Within r²SCAN, Au-site Cu (CuAu) in Ag₆AuPd [P6̄m2] (substituted fraction x = 1/6) is found to have an energy of substitution of 0.60 eV.
Within HLE17, the (010) surface of TiNbNi [Ima2] (12.1 Å film) is found to have a calculated band gap of 0.00 eV.
Within r²SCAN, Sn-site As (AsSn) (site 5 of 6) in Ge₃SiSn₃ [Cm] (substituted fraction x = 1/18) is found to have a cell parameter a of 7.360 Å, a cell parameter along the b axis of 4.244 Å, a unit-cell parameter c of 24.64 Å, a doped-site bond distance d_avg, averaged over the 4 nearest neighbours of 2.591 Å and a relative change in volume per atom of -0.439 %.
The (110) surface of Ti5Mo3 [P4/mmm] (4.5 Å film) was studied in HSE06, where its D(E) averaged from about 0.2 eV below to about 0.2 eV above E_F equals 0.706 states/eV per atom.
Within r²SCAN, VMoMn4 [F-43m] is found to have a cell parameter a of 6.576 Å.
the AsHf (001) surface [Cmcm] (10.9 Å thin film) was studied in optB86b-vdW (remark: doubtful: it includes the strain energy of another functional's geometry), where its surface energy γ equals 2.08 J/m2.
Within r²SCAN, the (001) surface of Cu4MnSe4 [I-42m] (5.6 Å film) is found to have a surface energy γ of 0.66 J/m2.
Within DD-RSH-CAM, Si-site vanadium in sinoite (N₂OSi₂) (substituted fraction x = 1/16) (remark: doubtful) is found to have a calculated largest spacing between adjacent energy levels near the Fermi level of 5.941 eV.
AuPdYZn₅ [C2/m] was studied in r²SCAN, where its D(E) averaged from about 0.4 eV below to about 0.4 eV above E_F equals 0.344 states/eV per atom.
Within PBEsol+DMFT, Co-site Ni (NiCo) (11-fold site) in Co₆MnP₄ [P6̄m2] (dopant: Ni, 5.56%) is found to have a maximum dynamically screened moment of a d shell in the paramagnetic state of 3.482 μ_B and a max. d-shell μ_inst of 3.642 μ_B.
Within TM, In₂SSe₂ [C2/m] is found to have a CBM effective mass of 0.15 m_e.
Si-site Pb (PbSi) in AuSiSr [P6̄m2] (substituted fraction x = 1/8) was studied in PBEsol, where its D(E) averaged from about 0.4 eV below to about 0.4 eV above E_F equals 0.549 states/eV per atom.
Within HISS, a film, in (100) orientation, of BiHfMg (~11 Å slab cut parallel to {110} of the tetragonal parent structure, with Al occupying the outermost Mg sites) is found to have a vacuum work function of 4.25 eV.
Within HSE06, AgCl₃Mg [R3̄] is found to have a calculated largest spacing between adjacent energy levels near the Fermi level of 4.548 eV and a calculated occupied-unoccupied gap of 4.548 eV.
Within PBEsol, the CaGeZn (112̄0) surface [P6₃/mmc] (4.2 Å thin film) is found to have a calculated smallest direct gap of 0.169 eV.
Within MS-PBEl, a neutral Sn vacancy defect (VSn) in BCo₃Sn [Pm3̄m] (35-atom supercell, referenced to the pure elements) (remark: doubtful: it includes the strain energy of another functional's geometry) is found to have an energy of formation of 1.56 eV.
Within r²SCAN, the Cd₃S₂Se₂Zn (010) surface [Amm2] (15.8 Å thin film) is found to have a conduction band minimum below the vacuum level of 3.80 eV.
Within r²SCAN, a neutral native La interstitial (Laᵢ) in La₂O₅Se₂Ta₂ [I4/mmm] (33-atom supercell) is found to have a max. displacement of host atoms of 0.177 Å.
A neutral Mg-on-Co antisite defect (MgCo) (next to 6 Co, 3 Mg and 5 Ti) in Co₄MgTi₃ [R3̄m] (32-atom supercell, referenced to the pure elements) was studied in r²SCAN (remark: doubtful: it includes the strain energy of another functional's geometry), where its energy of formation equals 2.43 eV.
The (110) surface of ScAu2Al [Fm-3m] (9.2 Å film) was studied in vdW-DF-cx, where its vacuum work function equals 3.88 eV.
Al3Ga3PAs2Sb3 [Cm] was studied in HSE06, where its ρ equals 4.545 g/cc, its mean nearest-neighbour distance equals 2.481 Å, its cell parameter a equals 13.79 Å, its cell parameter along the b axis equals 4.162 Å, its unit-cell parameter c equals 11.77 Å and its angle between the a and c axes of the conventional cell equals 115.2 degrees.
the In₂Mg₂SrZn₂ (112̄0) surface [R3̄m] (4.6 Å thin film) was studied in r2SCAN+D3(BJ)+SOC (remark: doubtful: it includes the strain energy of another functional's geometry), where its surface energy γ equals 0.82 J/m2.
Within HISS, InSn₂Y₂ [P4/mbm] is found to have a calculated band gap of 0.00 eV.
In₂Se₃Sn [P2₁/m] was studied in PBEsol, where its enthalpy of formation equals -0.37 eV per atom.
Within PBEsol, the MnNi₃ (100) surface [I4/mmm] (7.0 Å thin film) is found to have a mean nearest-neighbour distance of 2.424 Å, a slab thickness between the outermost nuclei of 5.502 Å and a shortest interatomic distance of 2.389 Å.
Within r²SCAN, Ga-site Sn (SnGa) in Ba₂Ga₆IrRu [Fm3̄m] (substituted fraction x = 1/24) (remark: doubtful: this method may have relaxed the cell to another structure than the given one) is found to have a D(E) averaged from about 0.4 eV below to about 0.4 eV above E_F of 0.319 states/eV per atom.
Within HSE06, Bi₂CsNiRb [Cmcm] (remark: doubtful: it includes the strain energy of another functional's geometry) is found to have an alloy formation enthalpy from the Cmcm parent compounds Cs₂NiBi₂ and Rb₂NiBi₂ of -15.57 meV per atom.
Within PBEsol, Al₄Co₂Sc₃ [P6̄] is found to have a D(E) averaged from about 0.4 eV below to about 0.4 eV above E_F of 0.595 states/eV per atom, a degree of spin polarisation around E_F of -7.00 % and a largest atomic spin magnetic moment of 0.489 μ_B.
Within HSE06, Pt₄RhTa₅ [P4/mmm] is found to have a D(E) averaged from about 0.2 eV below to about 0.2 eV above E_F of 0.521 states/eV per atom.
C-site Si (SiC) (site 2 of 2) in B₃C₄Lu₄ [P2/m] (substituted fraction x = 1/16) was studied in PET-OMat-S (machine-learned potential), where its energy of substitution equals 3.07 eV.
Ta-site Ti (TiTa) in AlB₈Nb₂Ta [P6/mmm] (substituted fraction x = 1/4) was studied in BEEF-vdW, where its D(E) averaged from about 0.4 eV below to about 0.4 eV above E_F equals 0.255 states/eV per atom.
Within r2SCAN+SOC, Mo₂Ti₃Zn [P4/mmm] (remark: doubtful: it includes the strain energy of another functional's geometry) is found to have an enthalpy of formation of -0.14 eV per atom.